First-principles data

ωB97X-D3(BJ) gives gaseous In(EtCp)Me2⁺ (doublet, rearranged, cation of: (ethylcyclopentadienyl)dimethylindium) a distance between the closest pair of indium and carbon atoms of 2.099 Å.